Computed values

Within r2SCAN, an O atom (bonded to 2 In and 1 Ga; to 1 In, 1 Ga and 1 Zn without the defect; 3.77 Å from the defect) at interstitial H (charge +1; as a hydroxyl; nearest metals In at 2.6 Å, In at 2.7 Å, Ga at 3.0 Å, Ga at 3.1 Å and Zn at 3.1 Å) in InGaZnO<sub>4</sub> in a low-density amorphous state at 5.24 g/cm³ (remark: such values missed their lab check; a learned potential made the glass) is found to have a ¹⁷O QCC (C_Q) of -2.61 MHz and an electric field gradient asymmetry parameter of 0.73.
Within transition-state theory on rev-vdW-DF2//r²SCAN+rVV10, the reaction SiH4(g) + H* → SiH3* + H2(g) (exchange with a surface group; the molecule's Si atom gives one of its own H atoms to the leaving group, and takes the surface's) at a surface C atom on 4H-SiC(000-1):H surface (A<sub>cell</sub> = 0.98 nm²) (remark: not checked against measurements; a higher saddle may lie on the way; an unconfirmed saddle) is found to have a log10(r/s⁻¹) per free site from the gas at 1 Torr and 1100 °C of -0.4, a log10(r/s⁻¹) per free site from the gas at 1 Torr and 1350 °C of 1.1 and a log10(r/s⁻¹) per free site from the gas at 1 Torr and 1600 °C of 2.3.
cleavage of fluorine from surface-bound TiF<sub>4</sub>, with TiF<sub>3</sub> and F both staying adsorbed, on C54-TiSi<sub>2</sub>(111) terminated by silicon was studied in r²SCAN+rVV10//rev-vdW-DF2 (remark: this method puts whole depositions too far uphill), where its ΔE of reaction with adsorbates at infinite separation equals -0.20 eV.
the gas-phase dissociative ionization e⁻ + GeHEt3 → GeHEt2⁺ + C2H5 + 2 e⁻ was studied in r²SCAN-D4//ωB97X-D3(BJ) (remark: not checked against measurements), where its minimum energy thermochemically required for the reaction at 0 K equals 9.57 eV.
Within r2SCAN, Sr incorporated on the Cu sublattice in cuprite dicopper oxide is found to have a nearest-neighbour distance d<sub>NN</sub> of Sr (neighbour: O), charge +1 of 2.34 Å and a Δr(Sr) from the lattice site, q = +1 of 0.82 Å.
Within rev-vdW-DF2, the HCl adsorbate on a tetragonal MoSi<sub>2</sub>(112) slab with Si termination and a pre-existing Cl adlayer of 8.1 atoms nm⁻² (slab cell with a surface area of 1.24 nm²) (remark: this method missed its lab check on clean surfaces; the surface itself rearranges; the layer rearranges into a lower form than its reference; may include a further rebuilding of the surface) is found to have a surface binding energy of the adsorbate, E<sub>b</sub> (negative if bound) of -0.20 eV and a change in adsorption energy relative to the clean surface (positive = weaker binding) of 0.08 eV.
Within transition-state theory on optB88-vdW//r²SCAN+rVV10, tetrakis(ethylmethylamido)hafnium adsorbed on a full inhibitor layer of acetylacetone (enol) (bound by Hacac → C5H7O2* + ½ H2; 2.5 per nm²) on bare Ru(0001) (1.57 nm² cell) (remark: not checked against measurements; with estimated vibrations) is found to have an activation energy for molecular desorption from the Arrhenius equation at 250 °C of 1.31 eV, a common logarithm of k<sub>des</sub> in s⁻¹ for the molecularly adsorbed species leaving intact at 150 °C of 4.9, a common logarithm of k<sub>des</sub> in s⁻¹ for the molecularly adsorbed species leaving intact at 250 °C of 7.9 and a common logarithm of k<sub>des</sub> in s⁻¹ for the molecularly adsorbed species leaving intact at 350 °C of 9.9.
Within PBEsol, wurtzite AlN with 4.17% La on the cation sublattice (fully relaxed Al<sub>46</sub>La<sub>2</sub>N<sub>48</sub> supercell, one special quasi-random structure) (remark: the same calculation in r2SCAN+rVV10 missed its lab check) is found to have a thickness coupling coefficient kt² of 7.7 %.